Simulation summary

[PBEsol] barium yttrium oxide BaY₂O₄ (Fd3̄m, cubic): bulk elastic modulus = 113 GPa